Simulation summary

compound & symmetry & functional & absorption of a small sphere in water (400 to 700 nm) [μm²/μm³] & absorption of a small sphere in water (700 to 1350 nm) [μm²/μm³] \\
\hline
SrCa₂Pd₇B₂ & R-3m, no. 166 & r2SCAN & 22 & 5.1 \\
In4As3S & I-42m & r2SCAN+rVV10 & 4.5 & 14 \\
Sr₂NiZn₆Ga & R-3m, no. 166 & r2SCAN & 17 & 5.0 \\
LuNiAl & P-62m, no. 189 & r2SCAN & 15 & 7.0 \\